First-principles data

Task: estimate the DFT (PBEsol) result for Hf2TiVO8 (Cmm2).
Answer: volume 11 Å³ per atom

Q: What does DFT (PBE) give for Mg2ZnO3 (P-3m1)?
A: The volume is 10 Å³ per atom.

Q: What does DFT (PBE) give for WGeSi (Cm) ((001) plane strained biaxially by +1%)?
A: The volume is 15 Å³ per atom.

Task: estimate the PET-OMat-S (machine-learned potential) result for CaMgF4 (P4/mmm) ((100) plane strained biaxially by -2%).
Answer: volume 12 Å³ per atom